Calculated properties

Task: estimate the DFT (LDA) result for LaRu2GeP(100) (space group I4mm) (4.1 Å slab) (remark: doubtful).
Answer: D(E) averaged from about 0.2 eV below to about 0.2 eV above EF 0.862 states/eV per atom

Task: estimate the hybrid DFT (HSE06) result for the (10-10) surface of Ca3Sn (space group P63/m) (12.4 Å film).
Answer: calculated Eg 0.0 eV